Simulation summary

Li3RhH6 (Pnma), (001) surface, ending in H over half a plane of Li and 2 H by r²SCAN => outward shift δz of outer H atoms with respect to mid-slab -0.09 angstrom
schafarzikite-type ZnSb₂O₄, Sb-on-Zn antisite (SbZn) by r2SCAN with HSE06 band edges => no-phonon line energy for electron trapping by the defect in charge state +2 2.02 eV, Franck–Condon relaxation energy on electron trapping by the +2 charge state 1.16 eV, mean phonon energy ħω for electron capture at q = +2 49 meV, classical barrier for nonradiative electron capture in the +2 charge state 0.16 eV, PL band maximum ħω_max for radiative capture of a CBM electron in charge state +2 0.86 eV, emission bandwidth at 300 K for electron capture by a center of charge +2 0.65 eV
Al1 N2 Sc1 (Pmc2₁), vacancy on the N sublattice (VN), site 2a at 0 0.18 0.56 by HSE06 => (3+/2+) defect level above the top of the valence band 0.76 eV, (3+/2+) defect level below the bottom of the conduction band 3.47 eV, (2+/+) defect level above the top of the valence band 1.30 eV, (2+/+) defect level below the bottom of the conduction band 2.92 eV, (+/0) defect level above the top of the valence band 2.87 eV, (+/0) defect level below the bottom of the conduction band 1.36 eV
RbPt2S3 (R-3m), P on S's site by HSE06 => (+/0) defect level above the top of the valence band 0.60 eV, (+/0) defect level below the bottom of the conduction band 1.57 eV, (0/-) defect level above the top of the valence band 1.24 eV, (0/-) defect level below the bottom of the conduction band 0.93 eV
Ba2LaNbO6 (C2/m), (001) surface, ending in half a plane of La over O by r²SCAN => surface energy σ 1.21 J m-2
zinc-blende GaP, Cᵢ diffusion, neutral by RPA+ on r2SCAN's orbitals => activation energy for 3D migration 0.66 eV
La2 Pd3 Sn4 Zn1 (P4̄m2), (1 1 2) slab, PdSn termination above La₂PdZnSn₂ by r²SCAN => outward shift δz of outer Sn atoms with respect to mid-slab -0.03 angstrom, outward shift δz of outer Pd atoms with respect to mid-slab -0.57 angstrom
Bi25 Ga1 O39 (P1), Ga self-interstitial (Gaᵢ), in the growth that favours it most by r2SCAN with HSE06 band edges (remark: further charges may be stable) => E_f(q = +3, EF = E_VBM) -3.33 eV, E_f(q = +2, EF = E_VBM) -1.16 eV, E_f(q = +1, EF = E_VBM) 0.75 eV
Co1 Ru7 (P6̄m2), (101̄1) slab, 2 Ru termination above CoRu by r²SCAN => electron work function 4.57 eV
cuprite Cu₂O, Agᵢ diffusion, neutral, unpaired electrons: 1 by r²SCAN (remark: The search reached its limit of time before it had tried every likely hop, so a lower path is likelier than usual; The lowest form's or the saddle's largest moves, in the smaller cell and then in HSE06, add up to over 0.8 Å, so HSE06's value is less sure) => migration barrier for 3D diffusion 0.36 eV
Ca1 Ge1 Zn1 (P6₃/mmc), isolated P solute atom by r²SCAN (remark: it replaces Ge) => ΔH_sol at saturation 0.59 eV, solute misfit volume -6.9 Å³ per solute atom
Bi4 Ni1 Pt1 (P2/m) by r2SCAN+rVV10 => N(EF) with SOC 0.57 per eV per atom
B1 Bi1 O3 (P2₁/c), N at the O position (NO), site 4e at 0.26 0.02 0.36 by r2SCAN with HSE06 band edges => unpaired electron count at charge +1 0.00, unpaired electron count at charge 0 1, unpaired electron count at charge -1 0.00
AgC₅O₃NH₄S (C2) by HSE06 => calculated single-layer band gap 2.65 eV
NaInSnS4 (I-4), S vacancy, in the growth that favours it most by r2SCAN+rVV10 with HSE06 band edges => formation energy with the Fermi level at midgap 0.94 eV
O4 Rh2 Sr1 (Pmmn), (0 1 0) slab, half a plane of Sr termination above 2 O, from the bulk band edges by r²SCAN => ionization potential 2.39 eV